DFT results

At the r2SCAN level, In$_{2}$O$_{3}$:Mo (Ia-3, [Mo] = 4.8×10²⁰ cm⁻³, 1.56% of In sites) (periodic supercell, dopant charge state q = 0, site next to 6 O, undoped r2SCAN cell parameters, site point group -3, SOC not included) (remark: not checked against measurements; another form is close in energy, and other methods may prefer it; dopant states pin the Fermi level, so the carrier count is an estimate) shows a proportion of the CBM wavefunction residing on Mo of 3.2 % and a CBM exchange splitting ΔE$_{ex}$ (minority − majority) of 0.028 eV.